Simulation summary

When triclinic BaMo(BO₃)₂ (P-1) is calculated with r2SCAN+U, the K/μ is 2.81, the longitudinal sound velocity is 5.75 km/s, the speed of sound (transverse waves) is 2.82 km/s, the mean sound velocity vm is 3.17 km/s, the θ_Debye is 405 K and the minimum lattice contribution to the thermal conductivity is 1.2 W/m-K. We ran r²SCAN on triclinic Li₄FeN₂ (P-1) and found that its first-order pressure coefficient of the electronic gap is -35.3 meV/GPa, its calculated hydrostatic deformation potential of the gap (dE_g/dlnV) is 1.73 eV, its calculated aV (lowest direct gap) is -0.13 eV, its relative change in magnetic moment per unit volumetric strain, (dM/M)/(dV/V) is 0.51 and its hydrostatic bulk modulus is 48.9 GPa. When monoclinic C₄H₄N₆O₂ (P2₁/c) is calculated with r2SCAN+rVV10 shifted to the HSE06 gap, the calculated absorption threshold measured from the band-gap energy is 0.05 eV, the photon energy at which the direct absorption coefficient reaches 10 μm⁻¹ is 4.59 eV, the α_dir(589 nm) is 0.00 per μm and the ideal PCE at 0.5 μm absorber thickness (direct transitions only) is 7.2 %. When NaGa3O2F6 (P-3m1) is calculated with r²SCAN, the electron eff. mass (ab plane) is 0.45 m_0 and the electron effective mass along c is 0.70 m_0. When hexagonal ZrV₆Sn₆ (P6/mmm) is calculated with r²SCAN, the calculated fundamental gap including spin–orbit effects is 0.00 eV. We ran r²SCAN on rhombohedral RhPt₃Sb₈ (R-3) and found that its abs. cross section per particle volume (small sphere in water, 400–700 nm) is 8.3 μm²/μm³ and its abs. cross section per particle volume (small sphere in water, 700–1350 nm) is 2.5 μm²/μm³. We ran r2SCAN shifted to the HSE06 gap on Cs3Mo2O8H (C2/m) and found that its refractive index at 589 nm for light polarized nearly perpendicular to the ab plane is 1.73, its real part of the refractive index for E ∥ b at 589 nm is 1.81 and its 589 nm refractive index along an indicatrix axis inclined at 7° to a is 1.83. We ran r²SCAN on monoclinic CaZr₄S₈ (C2/m) and found that its Ca 3d partial density of states at the Fermi level per eV per Ca atom is 0.14, its Zr 4d partial density of states at the Fermi level per eV per Zr atom is 0.97 and its S 3p partial density of states at the Fermi level per eV per S atom is 0.11.